First-principles data

Crystal	Space group	Case	Theory	Remark	Result
GaAlSe3	-	neutral Se vacancy (next to 2 Al and 1 Ga) in a sheet, 60-atom cell	DFT (LDA)	doubtful	ionization energy 5.78 eV
Cu2Al3 intermetallic	P-3m1, trigonal	Ni_{Cu} defect, 1 of 12 replaced	SevenNet-l3i5 (machine-learned potential)	-	substitutional energy -1.22 eV
Hf3S2Se2Te2	C2	-	r²SCAN+D3(BJ)	-	volume 26.8 A^3/atom
Mg5Rh4Ga2 intermetallic	P-1, triclinic	-	DFT-r2SCAN	-	density of states N(E) averaged over approximately EF ± 0.4 eV 0.252 states/eV per atom
TaNi2Al3 intermetallic	P4/mmm, tetragonal	-	DFT-HSE06	-	volume 13.3 A^3/atom
Mn3P (manganese phosphide)	I-4, tetragonal	(100) face, 8.8 Å thick	DFT-HSE06	doubtful	work function φ 3.99 eV
Ti4MoRu3	P4/mmm	neutral Mo vacancy, 32-atom cell	r²SCAN+rVV10	-	density of states N(E) averaged over approximately EF ± 0.4 eV 0.510 states/eV per atom
tin dioxide (SnO2)	P1, triclinic	N_{O} defect (site 6 of 8), dopant: N, 12.5%	WC	-	total spin magnetic moment of the cell 1 μB
Ga7P6As	R3, rhombohedral	-	DFT-HSE06	-	calculated largest gap near EF 2.264 eV; calculated energy gap between occupied and unoccupied states 2.264 eV
IrRhZnGa	F-43m	Pd substituting for Ir, 25% Pd	LDA (VWN)	-	density of states N(E) averaged over approximately EF ± 0.4 eV 0.235 states/eV per atom
Ge7Si4C3	R3m, rhombohedral	neutral v_{Ge} defect (site 2 of 7), 42 atoms per supercell	DFT-r2SCAN	-	average outward displacement of the defect's nearest neighbors -0.377 angstrom; maximum change in position of a host atom 0.441 angstrom
RbSrSb	P4/nmm	Si substituting for Sb, 1 in 8	AM05	-	total spin magnetic moment of the cell 1 μB; max. atomic spin moment ms 0.530 μB